We ran DFT-PBE on the (112̄0) surface of Mg1 O2 Pt1 (R3̄m, no. 166) (film thickness 8.9 Å) and found that its mean distance to the nearest neighbour is 1.957 Å, its distance between the film's outermost nuclei is 7.473 Å and its shortest distance between two atoms is 1.916 Å.